When the Ti interstitial (Ti$_\text{i}$) in cubic zinc sulfide is calculated with DFT-HSE06 (remark: a lower state may be missing; this method missed its lab check on levels), the emission width at 300 K (hole capture at charge +1) is 0.32 eV.
We ran DD-RSH-CAM on Sr on Al's site in Ga7AlAs8 in F-43m (an ordered alloy) (remark: may be too deep; this method missed its lab check on levels) and found that its emission width at 300 K (electron capture at charge 0) is 0.27 eV.
We ran DD-RSH-CAM on Rh on Dy's site in Dy2O3 in Ia-3 (on the 8a site with 6 O neighbours at a mean 2.28 Å) and found that its emission width at 300 K (electron capture at charge +1) is 0.66 eV.
When substitutional W on the Mg site (W$_\text{Mg}$) in magnesium aluminate spinel is calculated with DFT-HSE06, the emission width at 300 K (hole capture at charge +1) is 0.85 eV.